Calculated properties

## VMo4Ge3 (I4/mcm, #140)
r2SCAN results
shear modulus: 110 GPa
Young modulus: 284 GPa

## HfNb4C4 (I4/m, #87)
r2SCAN results
shear modulus: 148 GPa
Young modulus: 368 GPa

## Ba2GaGeP (P21/m, #11)
r2SCAN results
shear modulus: 15 GPa
Young modulus: 39 GPa

## YOsB4 (Pbam)
r2SCAN+rVV10 results
shear modulus: 197 GPa
Young modulus: 467 GPa

## MnTiSe4 (P2/m, #10)
r2SCAN+rVV10 results
shear modulus: 19 GPa
Young modulus: 49 GPa

## Tm7Ta8MoC16 (P-1, #2)
r2SCAN results
shear modulus: 184 GPa
Young modulus: 441 GPa

## Co8Rh15MoS32 (R-3m, #166)
r2SCAN results
shear modulus: 50 GPa
Young modulus: 129 GPa

## Ni2ZrAl (Fm-3m, #225)
r2SCAN results
shear modulus: 36 GPa
Young modulus: 100 GPa